crystal & symmetry & system & theory & direction-averaged surface stress (tensile positive) [N/m] \\
\hline
Li₂MgBr₄ & Cmmm & (2 0 1)-oriented surface, terminated by Li₂MgBr₄ over Li₂MgBr₄ & DFT-r2SCAN & 0.4 \\
MoP₂ & Cmc2₁ & (1 0 0)-oriented surface, terminated by half a layer of MoP₂ over MoP₂ & DFT-r2SCAN & 1.6 \\
Ba₂ZnBi₂ & Ibam & (1 3 0)-oriented surface, terminated by Ba over Bi and BaBi & r2SCAN+rVV10 & 0.3 \\
NiAs-type IrSn & P63/mmc & (10-10) surface, ending in Sn over 2 Ir & DFT-r2SCAN & 0.1 \\